DFT results

## isolated In adatom at the B-type step (triangular microfacet) on Ag(111)
r2SCAN+rVV10 results
remark: this method missed its lab check on barriers
migration barrier on the upper terrace, by hopping: 0.041 eV
activation energy for adatom hopping along the foot of the step: 0.250 eV
step-descent barrier by hopping, from the upper step edge: 0.324 eV
ΔE$_{ES}$ for the hopping mechanism, E$_{TS}$(descent) − E$_{TS}$(terrace): 0.289 eV
push-out barrier for step descent, from the upper edge: 0.083 eV
additional step-edge barrier for exchange descent, taken as descent saddle energy minus terrace saddle energy: 0.049 eV

## isolated Hf adatom at the A-type step (square microfacet) of Ru(0001)
r2SCAN+rVV10 results
remark: this method missed its lab check on barriers; the slab's magnetism may be an artefact
migration barrier on the upper terrace, by hopping: 0.335 eV
activation energy for adatom hopping along the foot of the step: 0.641 eV
step-descent barrier by hopping, from the upper step edge: 0.818 eV
ΔE$_{ES}$ for the hopping mechanism, E$_{TS}$(descent) − E$_{TS}$(terrace): 0.973 eV
push-out barrier for step descent, from the upper edge: 0.368 eV
additional step-edge barrier for exchange descent, taken as descent saddle energy minus terrace saddle energy: 0.522 eV

## single tantalum adatom at a close-packed step of Ni(100)
r2SCAN+rVV10 results
remark: this method missed its lab check on barriers; the adatom is metastable, as it's lower once it enters or rearranges the surface
migration barrier on the upper terrace, by hopping: 1.032 eV
activation energy for adatom hopping along the foot of the step: 0.505 eV
step-descent barrier by hopping, from the upper step edge: 1.991 eV
ΔE$_{ES}$ for the hopping mechanism, E$_{TS}$(descent) − E$_{TS}$(terrace): 1.305 eV
push-out barrier for step descent, from the upper edge: 0.553 eV
additional step-edge barrier for exchange descent, taken as descent saddle energy minus terrace saddle energy: -0.132 eV

## single platinum adatom at a close-packed step of Al(100)
r2SCAN+rVV10 results
remark: this method missed its lab check on barriers
migration barrier on the upper terrace, by hopping: 0.013 eV
activation energy for adatom hopping along the foot of the step: 0.806 eV
step-descent barrier by hopping, from the upper step edge: 1.968 eV
ΔE$_{ES}$ for the hopping mechanism, E$_{TS}$(descent) − E$_{TS}$(terrace): -0.165 eV
push-out barrier for step descent, from the upper edge: 0.347 eV
additional step-edge barrier for exchange descent, taken as descent saddle energy minus terrace saddle energy: -1.785 eV

## isolated Bi adatom at the B-type step (triangular microfacet) on Cu(111)
RPBE results
remark: the same calculation in r2SCAN+rVV10 missed its lab check on barriers
migration barrier on the upper terrace, by hopping: 0.027 eV
activation energy for adatom hopping along the foot of the step: 0.285 eV
step-descent barrier by hopping, from the upper step edge: 0.562 eV
ΔE$_{ES}$ for the hopping mechanism, E$_{TS}$(descent) − E$_{TS}$(terrace): 0.490 eV
push-out barrier for step descent, from the upper edge: 0.047 eV
additional step-edge barrier for exchange descent, taken as descent saddle energy minus terrace saddle energy: -0.024 eV

## isolated Al adatom at the A-type step (square microfacet) of Pd(111)
DFT-PBEsol results
remark: the same calculation in r2SCAN+rVV10 missed its lab check on barriers; the adatom is metastable, as it's lower once it enters or rearranges the surface
migration barrier on the upper terrace, by hopping: 0.163 eV
activation energy for adatom hopping along the foot of the step: 0.608 eV
step-descent barrier by hopping, from the upper step edge: 0.625 eV
ΔE$_{ES}$ for the hopping mechanism, E$_{TS}$(descent) − E$_{TS}$(terrace): 0.549 eV
push-out barrier for step descent, from the upper edge: 0.127 eV
additional step-edge barrier for exchange descent, taken as descent saddle energy minus terrace saddle energy: 0.051 eV

## isolated Ir adatom at the A-type step (square microfacet) of Au(111)
DFT-PBEsol results
remark: the same calculation in r2SCAN+rVV10 missed its lab check on barriers; the adatom is metastable, as it's lower once it enters or rearranges the surface
migration barrier on the upper terrace, by hopping: 0.220 eV
activation energy for adatom hopping along the foot of the step: 0.988 eV
step-descent barrier by hopping, from the upper step edge: 0.908 eV
ΔE$_{ES}$ for the hopping mechanism, E$_{TS}$(descent) − E$_{TS}$(terrace): 0.512 eV
push-out barrier for step descent, from the upper edge: 0.002 eV
additional step-edge barrier for exchange descent, taken as descent saddle energy minus terrace saddle energy: -0.394 eV

## single magnesium adatom at a close-packed step of V(110)
r2SCAN+rVV10 results
remark: this method missed its lab check on barriers; the search for paths was incomplete; a saddle lies slightly off the traced path; the program warned about an electronic state
migration barrier on the upper terrace, by hopping: 0.103 eV
step-descent barrier by hopping, from the upper step edge: 1.013 eV
push-out barrier for step descent, from the upper edge: 0.887 eV
additional step-edge barrier for exchange descent, taken as descent saddle energy minus terrace saddle energy: 0.784 eV

## single zirconium adatom at a close-packed step of Ta(110)
DFT-PBEsol results
remark: the same calculation in r2SCAN+rVV10 missed its lab check on barriers
migration barrier on the upper terrace, by hopping: 0.250 eV
activation energy for adatom hopping along the foot of the step: 0.310 eV
step-descent barrier by hopping, from the upper step edge: 1.587 eV
ΔE$_{ES}$ for the hopping mechanism, E$_{TS}$(descent) − E$_{TS}$(terrace): 1.320 eV
push-out barrier for step descent, from the upper edge: 0.589 eV
additional step-edge barrier for exchange descent, taken as descent saddle energy minus terrace saddle energy: 0.321 eV

## a single Fe adatom at a close-packed step of Nb(110)
DFT-PBEsol results
remark: the same calculation in r2SCAN+rVV10 missed its lab check on barriers; the adatom is metastable, as it's lower once it enters or rearranges the surface
migration barrier on the upper terrace, by hopping: 0.344 eV
activation energy for adatom hopping along the foot of the step: 0.392 eV
step-descent barrier by hopping, from the upper step edge: 1.216 eV
ΔE$_{ES}$ for the hopping mechanism, E$_{TS}$(descent) − E$_{TS}$(terrace): 0.805 eV
push-out barrier for step descent, from the upper edge: 0.227 eV
additional step-edge barrier for exchange descent, taken as descent saddle energy minus terrace saddle energy: -0.184 eV

## isolated Ni adatom at the A-type step (square microfacet) of Ir(111)
r2SCAN+rVV10 results
remark: this method missed its lab check on barriers; functionals disagree on its spin
migration barrier on the upper terrace, by hopping: 0.243 eV
activation energy for adatom hopping along the foot of the step: 0.814 eV
step-descent barrier by hopping, from the upper step edge: 0.397 eV
ΔE$_{ES}$ for the hopping mechanism, E$_{TS}$(descent) − E$_{TS}$(terrace): 0.123 eV
push-out barrier for step descent, from the upper edge: 0.934 eV
additional step-edge barrier for exchange descent, taken as descent saddle energy minus terrace saddle energy: 0.660 eV

## isolated Cu adatom at the B-type step (triangular microfacet) on Re(0001)
DFT-PBEsol results
remark: the same calculation in r2SCAN+rVV10 missed its lab check on barriers
migration barrier on the upper terrace, by hopping: 0.173 eV
activation energy for adatom hopping along the foot of the step: 0.448 eV
step-descent barrier by hopping, from the upper step edge: 0.353 eV
ΔE$_{ES}$ for the hopping mechanism, E$_{TS}$(descent) − E$_{TS}$(terrace): 0.262 eV

## single molybdenum adatom at a close-packed step of Pt(100)
r2SCAN+rVV10 results
remark: this method missed its lab check on barriers; the adatom is metastable, as it's lower once it enters or rearranges the surface; it may sink or react before it hops; functionals disagree on its spin
migration barrier on the upper terrace, by hopping: 1.708 eV
activation energy for adatom hopping along the foot of the step: 1.095 eV
step-descent barrier by hopping, from the upper step edge: 1.722 eV
ΔE$_{ES}$ for the hopping mechanism, E$_{TS}$(descent) − E$_{TS}$(terrace): 0.321 eV
additional step-edge barrier for exchange descent, taken as descent saddle energy minus terrace saddle energy: -1.143 eV